First-principles data

## the midpoint of the slip by 1/6[11-2] on (111) in a random fcc Cu0.917Pd0.083 alloy, without segregation
DFT-r2SCAN results
remark: not checked against measurements
generalized stacking fault energy: 180 mJ/m²

## zinc-blende ZnSe in F-43m, Ag on Zn's site, with the pure elements as reservoirs
rev-vdW-DF2 with HSE06 band edges results
remark: not checked against measurements
formation energy with Fermi level in mid gap: 1.76 eV
most stable charge with Fermi level in mid gap: -1 e

## α-quartz SiO2 in No. 154, Mg_Si-V_O, charge +1, spin 1/2, about C1 symmetry, nucleus: Si with 4 O at 1.59 to 1.67 Å, 1.67 Å from the atom with the most spin
r2SCAN on HSE06 geometries results
remark: HSE06, which gave the structure, may spread the hole too far; the isotropic part lacks core polarization
isotropic ²⁹Si hyperfine coupling a: 30.2 MHz
axial ²⁹Si hyperfine coupling b (A∥ = a + 2b): -0.60 MHz

## [GeF(OH)4]− in water, TBP geometry, singlet
ωB97M-V/SMD//B3LYP-D4 with 12 explicit outer waters results
total intrinsic atomic orbital charge on the outer waters: -0.23 e

## Ru(0001) fully covered with fcc-site H, Cl atom (bonded to Ru of the surface) of reacted Cl2 (split into 2 × Cl (on Ru)), adsorbed at a surface density of 0.99 × 10¹⁴ per cm²
r2SCAN ΔSCF on r2SCAN+rVV10 geometries results
remark: not checked against measurements; other products may be lower
core-level Cl 2p3/2 binding-energy shift (relative to Cl bonded to Cl in gaseous Cl2, after adding the adsorbate-free surface's work function): -6.48 eV
initial-state part of the Cl 2p3/2 shift (relative to Cl bonded to Cl in gaseous Cl2, after adding the adsorbate-free surface's work function): -2.72 eV
final-state (screening) part of the Cl 2p3/2 shift (relative to Cl bonded to Cl in gaseous Cl2, after adding the adsorbate-free surface's work function): -3.76 eV

## reaction Ti(CH3CH(CH3)O)4(NH2)* → Ti(CH3CH(CH3)O)4* + NH2* on N/Ti-terminated TiN(100)
rev-vdW-DF2 results
remark: this method missed its lab check
activation barrier from the adsorbed reactant: 1.01 eV

## the reaction HCN* → CH* + N* on Rh(111) precovered with 2.0 CN per nm², 1.01 nm² cell
optB88-vdW//rev-vdW-DF2 results
remark: the same calculation in rev-vdW-DF2 missed its lab check on clean surfaces' barriers
activation barrier from the adsorbed reactant: 0.92 eV
reverse activation barrier from the separately adsorbed products: 1.55 eV
energy of the transition state less that on the clean surface, both relative to the gas: 0.05 eV

## ScCp adsorbed on Sc/Si-terminated ScSi(010) (axes c < a < b)
optB88-vdW//rev-vdW-DF2 results
remark: the same calculation in rev-vdW-DF2 missed its lab check; the program warned about an electronic state
formation energy (against Sc(s), CH4(g) and H2(g)): 4.44 eV